Crystal  Space group  Case  Theory  Result
SrLa2Ag  P4mm  (110) surface, 5.3 Å film  r²SCAN  surface formation energy 0.59 J/m^2
CuBS₂  I4̄2d  Te-for-B substitution (Te_B), substituted fraction x = 1/8  MACE-MPA-0 (machine-learned potential)  energy of substitution 3.00 eV